DFT results

crystal; symmetry; theory; hyperbolic window width ΔE [eV]; metric chroma (C*); L* value; a* (+ red, − green); b* color value (+ yellow, − blue); integrated solar absorptance A_sol of an optically flat surface [%]
rhombohedral ordered ErTe0.5Se0.5; R3m; r2SCAN+rVV10; 0.00; 32; 74; 8; 31; 50